1. Sn3SeTe2 [P-3m1], (10-10) surface, 15.1 Å film: r2SCAN IP 4.27 eV
2. alpha-quartz SiO2 [P3121], (0001) surface, 9.1 Å film: PBE IP 8.36 eV [experiment: SiO2 (amorphous): ionisation energy = 9.4 eV]